Computed values

Within r²SCAN, Sr2Ag4In5 [Immm] is found to have a nearest-neighbour bond length d(Ag–In) of 2.79 angstrom and a nearest-neighbour bond length d(Sr–Ag) of 3.16 angstrom.
GaGeY [I4_1md, tetragonal] was studied in r²SCAN, where its nearest-neighbour bond length d(Ga–Ge) equals 2.37 angstrom and its nearest-neighbour bond length d(Y–Ga) equals 3.16 angstrom.
Within r²SCAN+U, MnNi2O6Sn [R3, rhombohedral] is found to have a nearest-neighbour bond length d(Mn–O) of 1.90 angstrom, a nearest-neighbour bond length d(Ni–O) of 2.01 angstrom and a nearest-neighbour bond length d(Sn–O) of 2.02 angstrom.
Within r²SCAN+U+rVV10, Cl8Fe2K3 [P-1, triclinic] is found to have a nearest-neighbour bond length d(Fe–Cl) of 2.24 angstrom and a nearest-neighbour bond length d(K–Cl) of 3.03 angstrom.